Computed values

* tetragonal La2Pt2Sn (space group #127), Sn-119 Mossbauer data: r2SCAN meta-GGA Sn isomer shift δ (vs. CaSnO3 or SnO2) 2.08 mm/s, tin quadrupole splitting Δ -0.23 mm/s, electric field gradient V_zz at Sn 2.72 ×10²¹ V/m², Sn quadrupolar asymmetry parameter η_Q 0.00